Relaxed structures from a DFT study of Mn on Ga's site in GaAlSb2 (P-4m2)

They can include metastable forms and reference structures, such as a clean host or a free molecule. Learned potentials proposed many of the starting structures, and made any amorphous part.

A periodic cell (Al12Ga11MnSb24, charge +2, net moment 2 μB), relaxed in HSE06 with forces of up to 0.11 eV/Å left:
48
Lattice="-4.3383 -8.6766 -6.1288 4.3383 -8.6766 6.1288 -8.6766 4.3383 6.1288" pbc="T T T"
Mn -4.335 -8.675 -6.071
Al -6.535 -6.499 -3.048
Sb -2.172 -13.011 -1.5
Sb -6.488 -8.684 -1.539
Sb -2.174 -8.686 -1.537
Sb -6.515 -4.327 -1.515
Sb -2.182 -4.331 -1.532
Ga -4.33 -8.678 -0.007
Ga -8.67 -4.348 0.028
Ga -4.339 -4.344 -0.003
Sb -0.032 -15.103 1.545
Sb -4.339 -10.841 1.535
Sb 0.005 -10.813 1.55
Sb -8.665 -6.53 1.527
Sb -4.332 -6.506 1.518
Sb -0.001 -6.524 1.53
Sb 0.019 -2.256 1.524
Sb -8.683 -2.161 1.528
Sb -4.333 -2.172 1.524
Al -6.505 -2.19 3.044
Al -2.165 -2.18 3.049
Al -6.518 -10.841 3.058
Al -2.17 -10.849 3.064
Al -10.835 -6.526 3.054
Al -6.49 -6.512 3.053
Al -2.167 -6.502 3.056
Al -10.85 -2.177 3.051
Sb -6.492 -13.03 4.593
Sb -6.499 -8.675 4.597
Sb -2.175 -8.672 4.589
Sb 2.142 -8.643 4.595
Sb -6.506 -4.342 4.591
Sb -2.174 -4.338 4.601
Sb -6.496 -0.019 4.586
Ga -4.333 -8.679 6.121
Ga -0.023 -8.674 6.149
Ga -8.663 -8.624 6.103
Ga -8.67 -4.338 6.098
Ga -4.344 -4.338 6.116
Ga -0.014 -4.325 6.128
Ga -8.672 -0.059 6.077
Ga -4.327 -0.011 6.104
Sb -4.335 -6.505 7.642
Sb -4.334 -2.168 7.645
Sb -0.009 -6.489 7.657
Al -6.482 -6.51 9.185
Al -2.185 -6.531 9.183
Al -6.501 -2.133 9.169

A periodic cell (Al12Ga11MnSb24, charge -2, net moment 4 μB), relaxed in HSE06:
48
Lattice="-4.3383 -8.6766 -6.1288 4.3383 -8.6766 6.1288 -8.6766 4.3383 6.1288" pbc="T T T"
Al -6.489 -6.49 -3.057
Al -2.192 -10.876 -3.048
Al -2.182 -6.466 -3.042
Sb -2.172 -8.671 -1.557
Sb -2.139 -13.043 -1.533
Sb -6.504 -8.671 -1.534
Sb -6.486 -4.321 -1.524
Sb -2.12 -4.304 -1.526
Ga -8.664 -8.68 0.014
Ga -4.329 -8.664 -0.01
Ga -0.026 -8.674 -0.009
Ga -8.676 -4.328 -0.03
Ga -4.299 -4.324 0.003
Ga 0.012 -13.062 0.06
Ga 0.031 -4.299 0.06
Sb -4.326 -10.831 1.494
Sb -0.018 -10.838 1.485
Sb -8.696 -6.499 1.523
Sb -4.354 -6.508 1.522
Sb -0.02 -6.519 1.495
Sb -8.695 -2.172 1.528
Sb -4.337 -2.161 1.535
Sb 0.006 -15.214 1.573
Sb -0.001 -2.141 1.561
Al -6.481 -10.848 3.04
Al 2.13 -10.836 3.047
Al -2.165 -10.833 3.057
Al -6.526 -6.525 3.066
Al -2.176 -6.528 3.059
Al 2.126 -6.53 3.057
Al -6.517 -2.151 3.064
Al -2.15 -2.178 3.074
Sb -6.467 -13.012 4.537
Sb -6.517 -8.692 4.591
Sb -2.186 -8.682 4.606
Sb 2.129 -8.689 4.553
Sb -2.185 -4.357 4.592
Sb -6.521 -4.337 4.589
Sb -6.496 0.011 4.597
Ga -4.352 -8.675 6.138
Ga 0.007 -8.692 6.104
Ga -4.348 -4.351 6.137
Ga 0.015 -4.349 6.117
Sb 0.02 -6.531 7.63
Sb -4.346 -6.511 7.67
Sb -4.353 -2.18 7.661
Al -2.133 -6.504 9.175
Mn -4.331 -4.334 12.224

A periodic cell (Al12Ga11MnSb24, charge +4, net moment 4 μB), relaxed in HSE06:
48
Lattice="-4.3383 -8.6766 -6.1288 4.3383 -8.6766 6.1288 -8.6766 4.3383 6.1288" pbc="T T T"
Mn -4.328 -8.676 -6.082
Al -6.528 -6.498 -3.056
Sb -2.168 -13.014 -1.498
Sb -6.496 -8.678 -1.523
Sb -2.165 -8.677 -1.532
Sb -6.506 -4.327 -1.508
Sb -2.172 -4.33 -1.514
Ga -4.334 -8.68 -0.024
Ga -8.676 -4.335 0.019
Ga -4.342 -4.331 -0.006
Sb -4.334 -10.842 1.523
Sb 0.016 -10.824 1.546
Sb -8.672 -6.517 1.53
Sb -4.327 -6.503 1.522
Sb 0.005 -6.521 1.534
Sb -8.677 -2.161 1.536
Sb -4.332 -2.169 1.537
Sb -0.022 -15.092 1.555
Sb 0.007 -2.262 1.552
Al -2.173 -10.853 3.047
Al -6.514 -10.84 3.04
Al -6.502 -6.515 3.04
Al -10.855 -2.164 3.047
Al -6.51 -2.174 3.048
Al -10.845 -6.527 3.05
Al -2.171 -6.511 3.05
Al -2.172 -2.179 3.056
Sb -6.463 -13.023 4.572
Sb -6.497 -8.675 4.595
Sb -2.174 -8.686 4.598
Sb 2.126 -8.654 4.588
Sb -6.507 -4.341 4.6
Sb -2.173 -4.344 4.617
Sb -6.497 -0.012 4.608
Ga -4.345 -8.676 6.11
Ga -0.023 -8.67 6.144
Ga -8.667 -8.638 6.092
Ga -8.678 -4.343 6.097
Ga -4.351 -4.347 6.107
Ga -0.012 -4.34 6.116
Ga -8.676 -0.041 6.087
Ga -4.332 -0.012 6.105
Sb -4.332 -6.514 7.647
Sb -4.332 -2.172 7.648
Sb -0.001 -6.497 7.667
Al -6.483 -6.512 9.181
Al -2.185 -6.527 9.179
Al -6.498 -2.142 9.163

A periodic cell (Al12Ga11MnSb24, charge +2, net moment 4 μB), relaxed in HSE06 with forces of up to 0.13 eV/Å left:
48
Lattice="-4.3383 -8.6766 -6.1288 4.3383 -8.6766 6.1288 -8.6766 4.3383 6.1288" pbc="T T T"
Al -6.517 -6.519 -3.095
Sb -2.186 -13.01 -1.513
Sb -6.502 -8.693 -1.54
Sb -2.177 -8.688 -1.541
Sb -6.456 -4.342 -1.546
Sb -2.153 -4.342 -1.547
Ga -4.337 -8.681 -0.027
Ga -8.594 -4.356 -0.022
Ga -4.305 -4.348 -0.03
Mn 0 -0.005 0.005
Sb -0.003 -15.107 1.52
Sb -4.342 -10.841 1.541
Sb -8.655 -6.525 1.532
Sb -4.332 -6.513 1.517
Sb -0.001 -6.535 1.541
Sb 0.003 -2.261 1.513
Sb -8.659 -2.179 1.524
Sb -4.343 -2.178 1.511
Sb -0.009 -10.805 1.554
Al -10.846 -6.518 3.024
Al -6.489 -6.507 3.047
Al -2.176 -6.503 3.045
Al -10.839 -2.18 3.023
Al -6.496 -2.187 3.043
Al -2.171 -2.179 3.026
Al -6.498 -10.846 3.083
Al -2.179 -10.833 3.06
Al 2.16 -10.816 3.073
Al 2.161 -6.509 3.066
Sb -6.513 -8.661 4.618
Sb -2.228 -8.663 4.611
Sb -6.5 -4.344 4.606
Sb -2.178 -4.34 4.602
Sb -6.482 -0.024 4.596
Sb -6.435 -13.008 4.655
Sb 2.096 -8.657 4.662
Ga -4.367 -8.662 6.147
Ga -0.084 -8.671 6.115
Ga -8.688 -8.606 6.102
Ga -8.678 -4.335 6.087
Ga -4.338 -4.33 6.122
Ga -0.018 -4.322 6.117
Ga -8.659 -0.064 6.078
Ga -4.323 -0.017 6.118
Sb -4.34 -6.486 7.691
Sb -0.024 -6.493 7.666
Sb -4.331 -2.179 7.689
Al -2.174 -6.497 9.215

A periodic cell (Al12Ga11MnSb24, charge +1, net moment 3 μB), relaxed in DD-RSH-CAM:
48
Lattice="-4.3383 -8.6766 -6.1288 4.3383 -8.6766 6.1288 -8.6766 4.3383 6.1288" pbc="T T T"
Al -6.524 -6.513 -3.077
Sb -2.174 -8.687 -1.556
Sb -2.147 -4.328 -1.552
Sb -2.18 -13.023 -1.526
Sb -6.502 -8.689 -1.549
Sb -6.46 -4.336 -1.547
Ga -0.014 -12.963 -0.019
Ga -8.663 -8.688 0.001
Ga -4.335 -8.673 -0.02
Ga -8.608 -4.353 -0.013
Ga -4.304 -4.346 -0.018
Mn -0.001 -0.008 0.004
Sb -4.336 -10.836 1.529
Sb -0.014 -10.813 1.542
Sb -8.656 -6.521 1.535
Sb -4.334 -6.511 1.517
Sb -0.004 -6.533 1.531
Sb -8.661 -2.175 1.53
Sb -4.337 -2.174 1.511
Sb 0.001 -15.091 1.564
Sb 0.004 -2.276 1.554
Al -10.843 -6.524 3.046
Al -10.834 -2.17 3.048
Al -2.175 -2.184 3.048
Al -6.493 -10.839 3.074
Al -2.18 -10.836 3.066
Al 2.152 -10.826 3.063
Al -6.491 -6.505 3.059
Al -2.176 -6.501 3.052
Al 2.154 -6.506 3.057
Al -6.493 -2.184 3.051
Sb -6.416 -13.006 4.602
Sb -6.514 -8.667 4.605
Sb -2.229 -8.663 4.596
Sb 2.082 -8.661 4.604
Sb -6.497 -4.342 4.593
Sb -2.183 -4.346 4.596
Sb -6.483 -0.018 4.585
Ga -0.074 -8.679 6.107
Ga -8.68 -4.337 6.092
Ga -4.341 -4.333 6.139
Ga -0.017 -4.322 6.124
Ga -8.66 -0.052 6.091
Ga -4.369 -8.667 6.153
Sb -4.34 -6.494 7.69
Sb -0.016 -6.5 7.652
Sb -4.331 -2.177 7.684
Al -2.166 -6.504 9.207

A periodic cell (Al12Ga11MnSb24, net moment 4 μB), relaxed in DD-RSH-CAM:
48
Lattice="-4.3383 -8.6766 -6.1288 4.3383 -8.6766 6.1288 -8.6766 4.3383 6.1288" pbc="T T T"
Mn -4.339 -8.675 -6.121
Al -2.161 -10.872 -3.047
Al -6.514 -6.482 -3.047
Al -2.155 -6.471 -3.044
Sb -2.164 -8.672 -1.551
Sb -2.168 -13.05 -1.535
Sb -6.513 -8.674 -1.536
Sb -6.492 -4.315 -1.515
Sb -2.15 -4.299 -1.521
Ga -8.675 -8.677 0.006
Ga -4.331 -8.665 -0.024
Ga -8.664 -4.332 -0.018
Ga -4.32 -4.325 0
Sb -0.012 -10.851 1.505
Sb -4.325 -10.837 1.5
Sb -8.677 -6.503 1.536
Sb -4.343 -6.505 1.524
Sb -0.015 -6.508 1.513
Sb -8.677 -2.165 1.537
Sb -4.335 -2.158 1.536
Sb 0.006 -15.121 1.621
Sb 0 -2.228 1.616
Al -6.477 -10.862 3.037
Al -2.17 -10.849 3.046
Al 2.144 -10.835 3.032
Al 2.144 -6.527 3.036
Al -6.509 -6.511 3.06
Al -2.177 -6.51 3.052
Al -6.505 -2.162 3.059
Al -2.175 -2.193 3.088
Sb -6.451 -13.012 4.56
Sb -6.516 -8.692 4.582
Sb -2.2 -8.682 4.582
Sb 2.115 -8.683 4.551
Sb -2.188 -4.363 4.612
Sb -6.501 -4.337 4.59
Sb -6.499 0.012 4.59
Ga -8.682 -8.698 6.114
Ga -4.356 -8.679 6.121
Ga -0.018 -8.688 6.08
Ga -8.679 -4.336 6.103
Ga -4.346 -4.35 6.144
Ga 0.001 -4.348 6.119
Ga -8.663 0.017 6.122
Sb 0.015 -6.529 7.638
Sb -4.336 -6.522 7.676
Sb -4.338 -2.174 7.669
Al -2.135 -6.494 9.172

A periodic cell (Al12Ga11MnSb24, charge -1, net moment 5 μB), relaxed in DD-RSH-CAM:
48
Lattice="-4.3383 -8.6766 -6.1288 4.3383 -8.6766 6.1288 -8.6766 4.3383 6.1288" pbc="T T T"
Mn -4.333 -8.674 -6.12
Al -2.177 -10.881 -3.052
Al -6.494 -6.475 -3.055
Al -2.175 -6.461 -3.042
Sb -6.505 -8.674 -1.553
Sb -2.163 -8.673 -1.569
Sb -2.158 -13.042 -1.532
Sb -6.495 -4.321 -1.517
Sb -2.139 -4.305 -1.519
Ga -0.011 -13.021 0.024
Ga -4.326 -8.667 -0.026
Ga -0.011 -8.675 -0.017
Ga -8.67 -4.328 -0.013
Ga -4.316 -4.325 0
Ga 0.011 -4.336 0.028
Sb -4.323 -10.834 1.499
Sb -0.014 -10.837 1.502
Sb -8.681 -6.505 1.528
Sb -4.342 -6.505 1.521
Sb -0.013 -6.52 1.511
Sb -8.687 -2.165 1.537
Sb -4.329 -2.162 1.535
Sb 0.011 -15.123 1.59
Sb 0.003 -2.23 1.586
Al -6.477 -10.856 3.044
Al 2.137 -10.837 3.048
Al -2.168 -10.846 3.057
Al -6.511 -6.513 3.062
Al -2.175 -6.513 3.061
Al 2.141 -6.526 3.05
Al -6.506 -2.16 3.059
Al -2.158 -2.2 3.081
Sb -6.444 -13.013 4.538
Sb 2.119 -8.685 4.539
Sb -6.528 -8.686 4.584
Sb -2.2 -8.681 4.588
Sb -2.193 -4.36 4.611
Sb -6.506 -4.336 4.584
Sb -6.508 0.006 4.588
Ga -4.363 -8.676 6.129
Ga -0.008 -8.688 6.086
Ga 0.002 -4.349 6.122
Ga -4.333 -0.002 6.125
Ga -4.353 -4.353 6.152
Sb 0.022 -6.53 7.636
Sb -4.34 -6.523 7.679
Sb -4.34 -2.169 7.664
Al -2.131 -6.499 9.177

A periodic cell (Al12Ga11MnSb24, charge +4), relaxed in DD-RSH-CAM:
48
Lattice="-4.3383 -8.6766 -6.1288 4.3383 -8.6766 6.1288 -8.6766 4.3383 6.1288" pbc="T T T"
Al -2.198 -10.849 -3.09
Al -6.503 -6.521 -3.105
Sb -6.466 -4.366 -1.553
Sb -2.17 -13.012 -1.533
Sb -6.516 -8.664 -1.507
Sb -2.158 -8.664 -1.522
Sb -2.149 -4.344 -1.544
Mn -0.006 -17.313 0.011
Ga -4.339 -8.694 -0.025
Ga -0.003 -8.696 -0.004
Ga -8.646 -4.328 -0.05
Ga -4.325 -4.307 -0.025
Ga -0.009 -4.311 0.009
Sb 0.011 -15.198 1.479
Sb -4.329 -10.85 1.527
Sb 0.024 -10.859 1.539
Sb -8.685 -6.484 1.549
Sb -4.323 -6.48 1.539
Sb 0.017 -6.502 1.544
Sb -8.647 -2.189 1.519
Sb -4.334 -2.166 1.549
Sb -0.016 -2.134 1.539
Al -6.499 -10.889 3.04
Al -2.167 -10.87 3.041
Al -6.509 -6.517 3.036
Al -2.164 -6.542 3.049
Al -10.833 -2.17 3.025
Al -2.173 -2.161 3.063
Al -6.513 -2.139 3.064
Sb -6.503 -8.689 4.565
Sb -2.201 -8.71 4.593
Sb -6.505 -4.322 4.605
Sb -2.168 -4.335 4.605
Sb -6.512 0.016 4.622
Sb -6.512 -12.997 4.654
Sb 2.157 -8.667 4.672
Ga -8.669 -8.669 6.084
Ga -4.371 -8.679 6.108
Ga -0.049 -8.664 6.111
Ga -4.341 -4.378 6.101
Ga 0.004 -4.373 6.107
Ga -4.35 0.001 6.127
Sb -4.334 -6.524 7.673
Sb -0.02 -6.526 7.68
Sb -4.338 -2.175 7.67
Al -6.497 -6.473 9.205
Al -2.183 -6.467 9.214
Al -6.501 -2.208 9.193

A periodic cell (Al12Ga11MnSb24, charge +2, net moment 2 μB), relaxed in DD-RSH-CAM with forces of up to 0.11 eV/Å left:
48
Lattice="-4.3383 -8.6766 -6.1288 4.3383 -8.6766 6.1288 -8.6766 4.3383 6.1288" pbc="T T T"
Mn -4.337 -8.674 -6.072
Al -6.538 -6.49 -3.041
Sb -2.169 -13.016 -1.504
Sb -6.489 -8.683 -1.546
Sb -2.171 -8.684 -1.547
Sb -6.509 -4.321 -1.514
Sb -2.176 -4.325 -1.535
Ga -4.328 -8.677 -0.013
Ga -8.666 -4.346 0.022
Ga -4.332 -4.341 -0.004
Sb -4.334 -10.837 1.534
Sb -8.665 -6.526 1.533
Sb -4.332 -6.504 1.523
Sb -0.007 -6.525 1.531
Sb -8.684 -2.162 1.536
Sb -4.333 -2.168 1.529
Sb -0.03 -15.073 1.582
Sb 0 -10.811 1.552
Sb 0.018 -2.283 1.559
Al -6.504 -2.19 3.043
Al -6.509 -10.843 3.052
Al -2.169 -10.849 3.064
Al -10.832 -6.534 3.061
Al -6.489 -6.513 3.052
Al -2.167 -6.504 3.056
Al -10.847 -2.169 3.059
Al -2.168 -2.188 3.055
Sb -6.462 -13.028 4.564
Sb -6.503 -8.676 4.589
Sb -2.186 -8.672 4.582
Sb 2.111 -8.646 4.561
Sb -6.507 -4.342 4.585
Sb -2.178 -4.342 4.602
Sb -6.496 -0.018 4.579
Ga -4.338 -8.681 6.121
Ga -0.027 -8.676 6.135
Ga -8.662 -8.623 6.108
Ga -8.672 -4.34 6.098
Ga -4.347 -4.34 6.121
Ga -0.012 -4.329 6.128
Ga -8.67 -0.061 6.082
Ga -4.327 -0.01 6.103
Sb -4.336 -6.508 7.651
Sb -0.005 -6.497 7.658
Sb -4.335 -2.165 7.655
Al -6.491 -6.51 9.18
Al -2.176 -6.529 9.178
Al -6.51 -2.136 9.164

A periodic cell (Al12Ga11MnSb24, charge -2, net moment 4 μB), relaxed in DD-RSH-CAM:
48
Lattice="-4.3383 -8.6766 -6.1288 4.3383 -8.6766 6.1288 -8.6766 4.3383 6.1288" pbc="T T T"
Al -2.181 -10.881 -3.041
Al -6.498 -6.488 -3.047
Al -2.172 -6.461 -3.035
Sb -2.175 -8.672 -1.565
Sb -2.139 -13.047 -1.534
Sb -6.506 -8.672 -1.539
Sb -6.481 -4.317 -1.529
Sb -2.121 -4.301 -1.526
Ga -8.66 -8.678 0.021
Ga -4.331 -8.662 -0.011
Ga -0.027 -8.675 -0.016
Ga -8.67 -4.329 -0.029
Ga -4.298 -4.325 0.011
Ga 0.02 -13.045 0.052
Ga 0.038 -4.315 0.053
Sb -4.324 -10.827 1.496
Sb -0.023 -10.83 1.495
Sb -8.694 -6.495 1.529
Sb -4.356 -6.512 1.53
Sb -0.027 -6.527 1.505
Sb -8.692 -2.176 1.534
Sb -4.34 -2.158 1.543
Sb 0.006 -15.174 1.598
Sb -0.002 -2.18 1.588
Al -6.478 -10.84 3.031
Al 2.13 -10.841 3.039
Al 2.126 -6.524 3.048
Al -2.169 -10.832 3.058
Al -6.526 -6.526 3.065
Al -2.181 -6.528 3.061
Al -2.161 -2.182 3.084
Al -6.517 -2.15 3.065
Sb -6.443 -13.012 4.508
Sb 2.101 -8.688 4.528
Sb -6.508 -8.691 4.584
Sb -2.191 -8.681 4.595
Sb -2.186 -4.36 4.59
Sb -6.523 -4.338 4.577
Sb -6.487 0.011 4.591
Ga -4.348 -8.678 6.143
Ga -0.006 -8.694 6.104
Ga -4.352 -4.35 6.135
Ga 0.015 -4.349 6.121
Sb 0.023 -6.535 7.633
Sb -4.345 -6.51 7.671
Sb -4.353 -2.181 7.665
Al -2.131 -6.513 9.166
Mn -4.332 -4.334 12.223

A periodic cell (Al12Ga11MnSb24, charge +4, net moment 4 μB), relaxed in DD-RSH-CAM:
48
Lattice="-4.3383 -8.6766 -6.1288 4.3383 -8.6766 6.1288 -8.6766 4.3383 6.1288" pbc="T T T"
Mn -4.327 -8.675 -6.088
Al -6.536 -6.495 -3.047
Sb -2.167 -13.021 -1.499
Sb -6.494 -8.68 -1.529
Sb -2.162 -8.68 -1.543
Sb -6.498 -4.32 -1.508
Sb -2.165 -4.322 -1.518
Ga -4.328 -8.675 -0.027
Ga -8.674 -4.337 0.012
Ga -4.331 -4.336 -0.006
Sb -4.33 -10.837 1.525
Sb 0.012 -10.82 1.55
Sb -8.669 -6.517 1.535
Sb -4.33 -6.503 1.528
Sb -0.004 -6.52 1.536
Sb -8.676 -2.159 1.543
Sb -4.332 -2.166 1.537
Sb -0.02 -15.065 1.6
Sb 0.008 -2.287 1.588
Al -2.172 -10.853 3.049
Al -6.51 -10.842 3.038
Al -6.5 -6.514 3.041
Al -6.507 -2.178 3.044
Al -10.838 -6.534 3.057
Al -2.174 -6.508 3.051
Al -10.848 -2.162 3.056
Al -2.178 -2.184 3.059
Sb -6.43 -13.023 4.544
Sb -6.502 -8.674 4.589
Sb -2.192 -8.681 4.593
Sb 2.1 -8.654 4.559
Sb -6.508 -4.34 4.59
Sb -2.181 -4.346 4.615
Sb -6.493 -0.012 4.598
Ga -4.353 -8.678 6.114
Ga -0.027 -8.678 6.122
Ga -8.667 -8.642 6.097
Ga -8.675 -4.339 6.094
Ga -4.359 -4.347 6.114
Ga -0.018 -4.339 6.117
Ga -8.669 -0.038 6.088
Ga -4.331 -0.013 6.106
Sb -4.332 -6.512 7.658
Sb 0.003 -6.504 7.662
Sb -4.334 -2.172 7.66
Al -6.488 -6.512 9.177
Al -2.177 -6.527 9.173
Al -6.51 -2.145 9.159

A periodic cell (Al12Ga11MnSb24, charge +2, net moment 4 μB), relaxed in DD-RSH-CAM:
48
Lattice="-4.3383 -8.6766 -6.1288 4.3383 -8.6766 6.1288 -8.6766 4.3383 6.1288" pbc="T T T"
Al -6.522 -6.515 -3.086
Sb -2.168 -8.684 -1.557
Sb -2.186 -13.029 -1.515
Sb -6.5 -8.692 -1.546
Sb -6.454 -4.337 -1.539
Sb -2.142 -4.326 -1.546
Ga -0.017 -12.965 -0.025
Ga -4.329 -8.672 -0.036
Ga -8.609 -4.35 -0.023
Ga -4.295 -4.349 -0.028
Mn 0.003 -0.01 0.012
Sb -4.344 -10.828 1.536
Sb -0.011 -10.816 1.549
Sb -8.662 -6.52 1.534
Sb -4.335 -6.513 1.523
Sb -0.005 -6.524 1.535
Sb -8.662 -2.176 1.536
Sb -4.333 -2.175 1.512
Sb 0.003 -15.074 1.578
Sb 0.006 -2.294 1.571
Al -10.841 -6.529 3.042
Al -6.496 -6.507 3.049
Al -2.177 -6.501 3.046
Al -10.833 -2.166 3.039
Al -6.489 -2.182 3.039
Al -2.174 -2.187 3.039
Al -6.497 -10.84 3.074
Al -2.183 -10.835 3.059
Al 2.152 -10.819 3.062
Al 2.153 -6.511 3.053
Sb -6.411 -13.007 4.604
Sb -6.519 -8.665 4.612
Sb -2.239 -8.665 4.607
Sb 2.087 -8.661 4.612
Sb -6.501 -4.341 4.596
Sb -2.188 -4.347 4.608
Sb -6.477 -0.019 4.589
Ga -4.377 -8.663 6.149
Ga -0.069 -8.68 6.091
Ga -8.679 -4.334 6.087
Ga -4.346 -4.334 6.134
Ga -0.021 -4.322 6.122
Ga -8.654 -0.043 6.077
Ga -4.321 -0.016 6.122
Sb -4.345 -6.493 7.701
Sb -0.017 -6.509 7.659
Sb -4.334 -2.18 7.694
Al -2.169 -6.5 9.202
